[DD-r²SCAN + one-dimensional multiphonon theory with HSE06 coupling] HfZrO4 (Pc), Ta on Hf's site next to interstitial H, net spin 0 μB at charge -2 and 1 μB at charge -3 (remark: from an extrapolated curve; such values missed their lab check badly, and real capture can be far faster): direct multiphonon capture cross-section at 300 K (electron capture at charge -2) = 1.8e-18 cm²
[HSE06 + one-dimensional multiphonon theory] diamond cubic silicon, In substitutional complexed with a Ga substitutional, spin state with total moment 0 μB for defect charge 0 and 1 μB for defect charge -1 (remark: from an extrapolated curve; such values missed their lab check badly, and real capture can be far faster): direct multiphonon capture cross-section at 300 K (electron capture at charge 0) = 1.4e-16 cm², direct multiphonon capture cross-section at 150 K (electron capture at charge 0) = 6.1e-17 cm², direct multiphonon capture cross-section at 450 K (electron capture at charge 0) = 1.7e-16 cm², direct multiphonon capture coefficient at 300 K (electron capture at charge 0) = 2.8e-09 cm³/s, activation energy of the capture cross-section near 300 K (electron capture at charge 0) = 0.02 eV
[HSE06 + one-dimensional multiphonon theory] bixbyite indium oxide (Ia-3, #206), Au-on-In substitution, indium site having 6 oxygen neighbours, mean distance 2.19 Å, excess of spin-up over spin-down worth 1 μB at charge +1 and 0 μB at charge 0, charge +1 relaxed to a metastable form (remark: one charge is never the lowest (negative U); other routes probably dominate; such values missed their lab check badly, and real capture can be far faster): direct multiphonon capture cross-section at 300 K (electron capture at charge +1) = 4.8e-15 cm², direct multiphonon capture cross-section at 150 K (electron capture at charge +1) = 6.6e-15 cm², direct multiphonon capture cross-section at 450 K (electron capture at charge +1) = 3.9e-15 cm², direct multiphonon capture coefficient at 300 K (electron capture at charge +1) = 1.2e-07 cm³/s, activation energy of the capture cross-section near 300 K (electron capture at charge +1) = -0.01 eV
[HISS + one-dimensional multiphonon theory with HSE06 coupling] wurtzite aluminum nitride, Co-on-Al substitution, spin state with total moment 5 μB for defect charge +1 and 4 μB for defect charge 0 (remark: other routes probably dominate; such values missed their lab check badly, and real capture can be far faster): direct multiphonon capture cross-section at 300 K (hole capture at charge 0) = 2.8e-18 cm²
[DD-r²SCAN + one-dimensional multiphonon theory with HSE06 coupling] anatase (titanium dioxide), Cu-on-Ti substitution, spin state with total moment 2 μB for defect charge -1 and 1 μB for defect charge -2 (remark: the carrier changes its orbital on the way; from an extrapolated curve; other routes probably dominate; such values missed their lab check badly, and real capture can be far faster): direct multiphonon capture cross-section at 300 K (electron capture at charge -1) = 6.6e-20 cm²
[HSE06 + one-dimensional multiphonon theory] β-Si3N4 (P63/m), O on N's site next to interstitial O, on the N site with 3 Si neighbours at a mean 1.74 Å, net spin 1 μB at charge -2 and 0 μB at charge -3 (remark: one charge is never the lowest (negative U); one vibration describes it poorly; the repulsion is overstated; depends on where the coupling is taken; such values missed their lab check badly, and real capture can be far faster): direct multiphonon capture cross-section at 300 K (electron capture at charge -2) = 4.7e-23 cm², direct multiphonon capture cross-section at 450 K (electron capture at charge -2) = 3.8e-21 cm², direct multiphonon capture coefficient at 300 K (electron capture at charge -2) = 6.4e-16 cm³/s, activation energy of the capture cross-section near 300 K (electron capture at charge -2) = 0.32 eV
[r²SCAN + one-dimensional multiphonon theory with HSE06 coupling] 4H-silicon carbide, Si-on-C antisite defect complexed with a Mg-on-Si substitution, on the quasi-cubic site of C and the quasi-cubic site of Si, net spin 0 μB at charge 0 and 1 μB at charge -1 (remark: other routes probably dominate; such values missed their lab check badly, and real capture can be far faster): direct multiphonon capture cross-section at 300 K (electron capture at charge 0) = 1.2e-21 cm², direct multiphonon capture cross-section at 300 K (hole capture at charge -1) = 5.1e-19 cm²
[HISS + one-dimensional multiphonon theory with HSE06 coupling] m-hafnium oxide, Cu interstitial defect complexed with a Sc-on-Hf substitution, spin state with total moment 0 μB for defect charge +2 and 1 μB for defect charge +1 (remark: the host also self-traps holes; such values missed their lab check badly, and real capture can be far faster): direct multiphonon capture cross-section at 300 K (hole capture at charge +1) = 2.3e-17 cm²
[HSE06 + one-dimensional multiphonon theory] wurtzite GaN (P63mc), Li on Ga's site next to O on N's site, net spin 1 μB at charge 0 and 0 μB at charge -1 (remark: from an extrapolated curve; near or past the s-wave limit, so it only shows fast capture; such values missed their lab check badly, and real capture can be far faster): direct multiphonon capture cross-section at 300 K (hole capture at charge -1) = 3.6e-14 cm², direct multiphonon capture cross-section at 150 K (hole capture at charge -1) = 7.3e-14 cm², direct multiphonon capture cross-section at 450 K (hole capture at charge -1) = 2.3e-14 cm², direct multiphonon capture coefficient at 300 K (hole capture at charge -1) = 3.6e-07 cm³/s, activation energy of the capture cross-section near 300 K (hole capture at charge -1) = -0.03 eV
[DD-r²SCAN + one-dimensional multiphonon theory with HSE06 coupling] alpha-Al2O3 (R-3c), N on O's site, net spin 1 μB at charge +2 and 0 μB at charge +1 (remark: the spin is unsure; from an extrapolated curve; such values missed their lab check badly, and real capture can be far faster): direct multiphonon capture cross-section at 300 K (hole capture at charge +1) = 2.6e-18 cm²
[r²SCAN + one-dimensional multiphonon theory with HSE06 coupling] monoclinic gallium oxide, As-on-Ga substitution, Ga site in a shell of 4 O, mean radius 1.84 Å, charge states +2 and +1 with net moments of 0 μB and 1 μB respectively (remark: one charge is never the lowest (negative U); from an extrapolated curve; other routes probably dominate; such values missed their lab check badly, and real capture can be far faster): direct multiphonon capture cross-section at 300 K (electron capture at charge +2) = 6.9e-15 cm²